Calculated properties

Compound & Symmetry & Functional & Result \\
\hline
CaGeO2(OH)2 & P2_1/c & PBE & density ρ 3.96 g/cm³; decomposition energy (negative if stable) 129 meV per atom; atomization energy per atom 4.54 eV atom⁻¹ \\
Li2EuPb & Fm-3m & r2SCAN & density ρ 6.87 g/cm³; decomposition energy (negative if stable) -30 meV per atom; atomization energy per atom 2.54 eV atom⁻¹; total DOS at the Fermi energy 0.13 per eV per atom \\
Tl2CdSnS4 & Pmma & r2SCAN & density ρ 6.58 g/cm³; decomposition energy (negative if stable) 34 meV per atom; atomization energy per atom 3.08 eV atom⁻¹ \\
GdOI2 & C2/m & r²SCAN+rVV10 & density ρ 6.24 g/cm³; decomposition energy (negative if stable) 45 meV per atom; atomization energy per atom 4.71 eV atom⁻¹ \\